crystal & space group & system & theory & remark & energy relative to the P42/mnm structure [meV/atom] \\
\hline
CO$_{2}$ & P4$_{2}$/mnm & P41212 starting geometry & B1WC & doubtful: it includes the strain energy of another functional's geometry & -0.36 \\
wurtzite HgTe & P63mc & - & PET-OMat-S+D3(BJ) (machine-learned potential) & - & -48.62 \\
BeO & Fm$\bar{3}$m & - & PBEsol+D3(BJ) & doubtful: it includes the strain energy of another functional's geometry & 199.1 \\
CSe$_{2}$ & Pa$\bar{3}$ & - & optB88-vdW & - & -13.33 \\